DFT results

## baddeleyite-type hafnia, Hf-site Os, total magnetization (μB): 0 for q = -2, 1 for q = -3
HSE06 results
remark: a lower electronic state was found; one charge is never the lowest (negative U); one vibration describes it poorly; the host also self-traps holes; from an extrapolated curve; such barriers missed their lab check, and real ones can be far lower
Marcus activation energy for hole capture by the defect in charge state -3: 0.53 eV

## a Si dangling bond (backed by three Si) near the interface of SiO2 on Si(001) under 1.5% biaxial tension, 0.9 Å into the Si from interface 2
r²SCAN results
remark: one site in one model; shallow levels aren't counted
thermodynamically stable charge state across the entire band gap of Si: 0.00 e

## antipolar orthorhombic HfO2 (Pbca) with 12.5 cat.% Y, 6.25 cat.% Ce and charge-compensating oxygen vacancies (3.12% of O sites), relaxed lattice parameters and positions (zero stress), one Hf26Y4Ce2O62 SQS, no configurational averaging
r2SCAN+rVV10 results
effective CN of O: 3.4
mean bond length of oxygen atoms: 2.153 Å

## Mg-Zr co-doped wurtzite AlN with 25% Mg and 25% Zr on the cation sites, 0 GPa, one Al24Mg12Zr12N48 quasirandom supercell, spatially uniform +P to −P switching through P6_3/mmc
PBEsol results
remark: not checked against measurements
ΔE_sw (switching barrier): 23.3 meV per formula unit
E_reversed − E_initial (dopants fixed in place): -3.2 meV per formula unit
P_s along c (ΔP/2): 95.3 μC/cm²

## C diffusion along the Σ5 (001) twist grain boundary in fcc Rh
RPBE results
remark: the same calculation in r2SCAN missed its lab check
carbon interstitial migration energy in the [310] direction: 1.12 eV

## Sc2Pt3Si2 (scandium platinum silicide) in #55, after r2SCAN structural relaxation, unit cell with c < a < b
PBEsol results
average carrier speed at the Fermi level: 3.53 ×10⁵ m/s

## amorphous InGaZnO4 of low density (4.75 g/cm³), In atom (with a share of the trapped electrons; neighbours O at 2.14, 2.19, 2.19 and 2.36 Å; nearest metal Ga at 2.74 Å; 3.66 Å from the defect) at interstitial H (charge -1; as a hydroxyl; nearest metals In at 2.7 Å, In at 2.8 Å, In at 2.8 Å, Ga at 2.8 Å and Ga at 2.9 Å)
LAK ΔSCF on r2SCAN geometries results
remark: not checked against measurements; a learned potential made the glass; it may ionize in a larger cell; metals trap two of the electrons, and in HSE06 such forms are almost never as stable as charge +1; includes a lasting rearrangement of the glass; without the cell's charged background, about 0.2 eV higher per unit of positive charge
In 3d core-level shift (CLS) from the mean In binding energy in the pristine film: -0.48 eV

## gaseous HfOI2, name: diiodooxohafnium
ωB97M-V//ωB97X-D3(BJ) results
Hf 5d character of the excess-electron orbital in the relaxed anion: 59 %
Hf 6s character of the excess-electron orbital in the relaxed anion: 34 %
share of the attached electron's orbital in the relaxed anion not accounted for by the isolated atoms' occupied shells: 5 %
r.m.s. radius of the attached electron's orbital in the geometry-optimised anion: 1.8 Å

## cleavage of hydrogen from surface-bound CH3CCH2, with CH3CCH and H both staying adsorbed, on Al3Ti(110) terminated by aluminum
optB88-vdW//rev-vdW-DF2 results
remark: the same calculation in rev-vdW-DF2 missed its lab check
E_a from the adsorbed reactant: 0.51 eV

## non-crystalline In–Ga–Zn oxide with [In]:[Ga]:[Zn] = 1:3:6, O atom (neighbours Zn at 1.88 Å (which has 4 O), Zn at 2.00 Å (5 O), Zn at 2.05 Å (4 O), In at 2.16 Å (6 O)), defect-free, quenched sample 4, rearranged to a lower-energy structure, broadened by 1 eV, energy axis aligned to the experimental ZnO peak
r2SCAN with a full core hole results
remark: not checked against measurements; a learned potential made the glass
σ_peak (O K-edge absorption, 1st of 4 peaks): 0.99 Mb
O K-edge XANES peak height (absolute cross section, 2nd of 4 peaks): 0.92 Mb
photoabsorption cross-section σ at the 3rd of 4 O K-edge peaks: 0.51 Mb
O K-edge XAS intensity at the top of peak 4 of 4 (as a cross section): 0.44 Mb

## HfCl4(ads) on bare cubic-phase TaN(100), distorted, molecular adsorbate, areal density 0.65 nm⁻²
r2SCAN+rVV10 results
remark: the thin slab distorts; the surface is metastable, as it has a lower form
total Bader charge summed over the adsorbate atoms, net of nuclear charge: -0.75 e
Δφ upon adsorption: 0.25 eV

## low-cristobalite SiO2 (101) facet carrying trimethylsilyloxy groups at 2.4/nm² and OH at 2.4/nm², C atom (in a molecule with no bond to the surface; bonded to 3 H and C) of intact adsorbed acetic acid, adsorbate coverage of 0.61 per nm²
HSE06 ΔSCF on r2SCAN+rVV10 geometries results
remark: its lab check passed, but had no case like this; one of several forms of this termination; at best metastable, as a reacted form is lower
C 1s core ionization energy (relative to the vacuum level of the surface with no adsorbate, calibrated using one experimental peak): 290.63 eV

## isolated Co adatom on Ru(0001) whose top layer contains Mn at a fraction of 1/4
PBEsol results
remark: the added element's arrangement is assumed
nearest-neighbor Ru distance at the lowest-energy site: 2.33 Å
adsorption height at the most stable site, measured from the clean surface's topmost atom: 1.66 Å
Bader charge at the preferred adsorption site: 0.09 e
abs(m_s) of the adatom from Hirshfeld partitioning, lowest-energy adsorption site: 1.71 μ_B

## GaN (0001) face covered with adsorbed hydrogen, reaction Ga(CH3)3(g) + H* → Ga(CH3)2* + CH4(g) (exchange with a surface group; the molecule's C atom bonds to the surface group's H atom, and the rest of the molecule stays on the surface) at a surface Ga atom, 75% H coverage of the top-layer atoms, lateral cell area 1.05 nm²
r2SCAN+rVV10 results
remark: not checked against measurements; other bonds change too; the product isn't quite the equation's
E_a,rev (from adsorbed products): 0.88 eV

## ZrO2 (tetragonal, P42/nmc) with [Al] = 12.5% of cation sites, compensating [V_O] = 3.12% of O sites and the dopants filling consecutive cation planes normal to the FE-phase b axis one by one, Zr28Al4O62 supercell, zero stress
r²SCAN results
remark: not checked against measurements
average high-frequency dielectric constant ε_∞: 4.84

## (21-30) 180° domain wall in wurtzite Al0.917Y0.083N, IDB* structure, kink-kink separation 2.5 cells, kink-mediated wall motion using the existing kinks, one random occupation of 216 sites
r2SCAN+rVV10 results
remark: not checked against measurements
domain wall formation energy per unit area: 268 mJ/m²